Calculated properties

formula, case, functional, remark, result
"2×1-reconstructed Ge(001), otherwise H-terminated", "reaction Cl* + H* → HCl(g) (recombinative desorption) with one atom from each of two neighbouring top atoms that aren't dimerised (GeH-Cl and SnH-H), in-plane supercell area 2.56 nm²", HSE06-D3(BJ)//r2SCAN+rVV10 with a ωB97M-V cluster correction, r2SCAN+rVV10 missed its lab check on barriers; a lower path may exist, activation energy Ea 1.94 eV; reverse barrier from the adsorbed products 1.76 eV
BuNH2 adsorbed on amorphous Si3N4 with 4.3 NH2 and 4.3 NH per nm², "coverage 0.86 per nm², intact", rev-vdW-DF2//r2SCAN+rVV10, "not checked against measurements; one small patch, and a learned potential made the glass; the surface is metastable, as it has a lower form; a bond of the surface opens", "E_slab+ads − E_slab − E_ads,free -0.95 eV"